| Crystal | Case | Functional | Remark | IR band intensity per simulation cell (electric field along the surface normal) [km/mol] |
|---|---|---|---|---|
| hydroxylated α-cristobalite SiO₂(101) (single silanols, 4.9 OH/nm²) | band of the Zn-O stretch of OH bonded to Zn (mixed with the Zn-O stretch of O bonded to Si and Zn; one mode per cell) at the reacting site before the step Zn-O-H* + HfCl4 → Zn-O-HfCl3* + HCl (earlier: ZnMe2 binds at O-H and loses Me as CH4, then H2O replaces the grafted group's Me with OH, releasing CH4), lateral cell size 1.6 nm² | r²SCAN+rVV10 | not checked against measurements; less sure, as it couples to atoms that were held | 1.7 |
| pristine W(110) slab | band of the symmetric Si-C stretch of CH3 bonded to Si and W (one mode per cell) at the reacting site after the step SiMe3(NMe2) → SiMe3* + NMe2*, lateral cell size 1.1 nm² | rev-vdW-DF2 | not checked against measurements; the product may have lower forms | 2.5 |